Tricarbonyl(trimethylenemethane)ruthenium adsorbed on a full inhibitor layer of butyl(dimethylamino)dimethylsilane (bound by SiMe2(nBu)(NMe2) → SiC8H20N* + ½ H2; 1.3 per nm²), less one molecule per cell, on Cu (111), bare (1.48 nm² cell) was studied in r2SCAN+rVV10, where its minimum interatomic distance between C of the adsorbed molecule and Cu of the substrate surface equals 2.11 Å, its z-position of the precursor Ru relative to the top heavy atom of the undisturbed layer equals -2.2 Å and its net Bader charge on the adsorbed molecule equals -0.73 e.